compound; symmetry; system; functional; remark; result
α-Al2O3; -; Hf(Al)-Zn(Al), q = +1, S = 1/2, approximately C1 symmetry; r2SCAN on HSE06 geometries; HSE06, which gave the structure, may spread the hole too far; "net spin magnetization summed over all Al sites -0.01 electrons; net spin magnetization summed over all Hf sites 0.00 electrons; net spin magnetization summed over all O sites 0.89 electrons; net spin magnetization summed over all Zn sites 0.12 electrons"
wurtzite AlN; P63mc; Si on Al's site next to interstitial N, charge -1, spin 1/2, about C1 symmetry; PBEsol on HSE06 geometries; this charge is never the stable one; "net spin magnetization summed over all Al sites 0.32 electrons; net spin magnetization summed over all N sites 0.40 electrons; net spin magnetization summed over all Si sites 0.28 electrons"